DFT results

crystal, symmetry, system, functional, cleaving energy [J/m^2]
triclinic In2SiS3, P-1, "sheet, 3L", rVV10, 0.46
orthorhombic SrO4Cl2, Ccce, "sheet, 2L", rev-vdW-DF2, 0.27
monoclinic Zr2Sn3S5Se5, Cm, "sheet, 2L", rVV10, 0.38
rhombohedral Zr3VTe8, R-3m, "sheet, 2L", rVV10, 0.41